Computed values

r2SCAN predicts that W$_3$CAs [Cmcm, #63] has a heat of formation of 0.22 eV/atom.